DFT results

- iron aluminum indium carbide (Fe₆AlInC₂) [Fm3̄m]: DFT (PBEsol) (remark: doubtful) average distance from Al to its 12 nearest neighbors 2.659 Å
- ordered NbAl₀.₅Ga₂.₅ [Cmmm]: DFT (PBE) average distance from Al to its 12 nearest neighbors 2.836 Å
- Pt-Pd-Al-Zn compound Pt₂Pd₂AlZn₃ [Fmm2]: DFT (PBEsol) average distance from Al to its 12 nearest neighbors 2.711 Å